Computed values

## CO2 adsorbed on Si-terminated Mo3Si(110)
r²SCAN+rVV10//rev-vdW-DF2 results
remark: the same calculation in rev-vdW-DF2 missed its lab check
adsorption energy ΔE_ads (exothermic negative): -0.48 eV
formation energy relative to H2O(g), CH4(g) and H2(g): 1.85 eV

## clean (-111)-oriented monoclinic ZrO2 surface, surface Zr atom (bonded to 5 O, and to 2 F of the adsorbate; 0.7 Å below the adsorbate-free surface's top heavy atom; one of 2 alike) beside reacted F2 (split into 2 × F (on Zr)), adsorbed at an areal density of 0.75/nm²
r²SCAN ΔSCF on r²SCAN+rVV10 geometries results
remark: its lab check passed, but had no case like this; other products may be lower; less sure for a transition metal in a compound
E_B(Zr 3d5/2) − E_B(substrate Zr 3d5/2): 0.55 eV
Zr 3d5/2 core-level shift excluding final-state screening, relative to the same line of the substrate: 0.42 eV
ΔBE_final(Zr 3d5/2) vs. substrate peak: 0.13 eV

## beta-Si3N4 [P63/m], B on Si's site, charge -1, no free-carrier scattering, 1e20 defects/cm³, averaged over directions
r²SCAN + T-matrix and Boltzmann transport results
remark: this method missed its lab check on dopants that give free carriers; the defect's scattering is probably a little low; this method makes the pure crystal's conductivity far too high
phonon thermal conductivity at 200 K: 291 W/mK
phonon thermal conductivity at 400 K: 119 W/mK
phonon thermal conductivity at 600 K: 73.6 W/mK

## amorphous HfO2 surface with an OH density of 6.7 nm⁻², reaction [C2H3O2]* + Hf(OtBu)4 → OtBu* + [C2H3O2]Hf(OtBu)3* (Hf(OtBu)4 = tetrakis(tert-butoxo)hafnium) at a full inhibitor layer of acetic acid (bound by AcOH + OH* → C2H3O2* + H2O; 6.7 per nm²), less one molecule per cell,, 10 Pa gas pressure, 1.19 nm² cell
transition-state theory on ωB97M-V//r²SCAN+rVV10 results
remark: not checked against measurements; crowded by its periodic images; from a constrained structure, not a true saddle; one patch of a glass that a learned potential made; other bonds change too; the product can fall back, so it assumes a further step that takes 1 s; with estimated vibrations
lg(r_net / s⁻¹) per site, competing pathways excluded, T = 150 °C: -9.5
lg(r_net / s⁻¹) per site, competing pathways excluded, T = 250 °C: -9.2
lg(r_net / s⁻¹) per site, competing pathways excluded, T = 350 °C: -10.5

## Cl-adsorbed Ni(111) (θ = 6.4 Cl/nm², initially adsorbate-free surface), reaction Cl(g) → Cl(surface), periodic surface cell, 0.62 nm² in area
rev-vdW-DF2//r²SCAN+rVV10 results
remark: r2SCAN+rVV10 missed its lab check; its electronic state is in doubt
coverage-averaged reaction energy, 0 → this coverage: -3.60 eV

## amorphous Al2O3 surface with an OH density of 7.2 nm⁻², reaction O-H* + Ru(EtCp)2 → O-Ru(EtCp)* + EtCpH (Ru(EtCp)2 = bis(ethylcyclopentadienyl)ruthenium) at a full inhibitor layer of acetic acid (bound by AcOH + OH* → C2H3O2* + H2O; 5.4 per nm²), 10 Pa gas pressure, 1.11 nm² cell
transition-state theory on r²SCAN+rVV10 results
remark: not checked against measurements; crowded by its periodic images; from a constrained structure, not a true saddle; one patch of a glass that a learned potential made; the reference layer relaxed to a lower form; the slab has a lower form; with estimated vibrations
log10 of the first-order pre-exponential factor for reaction of the adsorbed species in s⁻¹ at 250 °C: 11.9
log10(k/s⁻¹) from the adsorbed state at 250 °C: -48.1

## gallium monoarsenide [F-43m, No. 216], (110) antiphase boundary, translated parallel to the fault from the ideal position, 2×10²⁰ conduction electrons per cm³
HSE06 on r²SCAN geometries results
remark: not checked against measurements; the cell has little or no gap
planar fault energy: 487 mJ/m²

## isolated system of one neutral neon atom and one neutral hafnium atom, lowest electronic state found, unrestricted calculation
scalar-relativistic CCSD(T) results
remark: unlike r2SCAN's
excess of α over β electrons at an interatomic distance of 1.6 Å: 2